crystal & space group & case & lab value & theory & remark & result \\
\hline
Zn₄Mn₃Ta & Cmmm & +1.5% (100) biaxial strain & - & AM05 & - & magnetic moment per atom 1.00 μB/atom \\
HfSSe & P3m1 & - & - & optB88-vdW & - & volume per atom 23.9 Å³/atom \\
AlCu₂Pt & Cmmm & - & - & SevenNet-l3i5 (machine-learned potential) & - & Hill shear modulus 44.87 GPa; isotropic Young's modulus in the Voigt–Reuss–Hill (VRH) scheme 122.6 GPa; Poisson's ratio ν_H in the Hill approximation 0.366; speed of sound (longitudinal, polycrystalline) 4.459 km s⁻¹; polycrystalline shear wave velocity 2.052 km s⁻¹; Debye temperature from elastic constants 288.4 K \\
manganese disulphide (MnS₂) & Pa3̄ & FM & - & LDA & - & magnetic moment per atom 0.33 μB/atom \\
BaPd₂SbBi & Pmm2 & +1.2% (001) biaxial strain & - & SevenNet-0 (machine-learned potential) & - & total energy per atom referenced to zero strain 1.542 meV per atom; ⟨σ_∥⟩ (tension positive) 0.804 GPa \\
Al₆CuNi₄Pt & Pm & under uniaxial strain of +1.5% in the [010] direction, other dimensions fixed & - & r2SCAN & - & DOS near E_F (about ±0.4 eV) 0.316 states/eV per atom \\
Ni₈GeSi₇ & Pm & - & - & r2SCAN & - & shortest Ni–neighbor distance in the first coordination shell 2.261 angstrom; largest Ni–ligand distance in the first coordination shell 2.762 angstrom \\
In2AlSb3 & P3m1 & - & - & PBEsol+D3(BJ) & doubtful: it includes the strain energy of another functional's geometry & ΔH_f 0.01 eV/atom \\
RuZrBa₂O₆ & Fm3̄m & lattice fixed to that of Ba₂TiRuO₆ & - & r2SCAN & - & magnetic moment per atom 0.20 μB/atom \\
α-LiH₂N & I4̄ & - & formation enthalpy -182 kJ/mol, or -0.472 eV/atom (tetragonal, 298 K) & PBEsol+SOC & - & ΔH_f -0.56 eV/atom \\
AlIn₄P₅ & R3m & - & - & PBE & - & volume per atom 25.2 Å³/atom \\
ReHfS₃Se & P3m1 & - & - & PBE+D3(BJ) & - & volume per atom 19.9 Å³/atom \\
carbon (C) & - & freestanding sheet & - & PW91 & without LO-TO splitting & highest phonon wavenumber at q = 0 (without LO–TO splitting) 1588 cm^-1 \\
In₂Hg₂O₅ & - & freestanding sheet & - & PBEsol & - & conduction band minimum below the vacuum level 7.38 eV \\
α-quartz BeF2 & P3121 & - & - & PBE & - & calculated lowest direct band-gap energy E_dir 8.557 eV \\
Ge₂Sc₄Se₃Te₅ & R3m & - & - & LDA & - & ΔH_f -1.03 eV/atom \\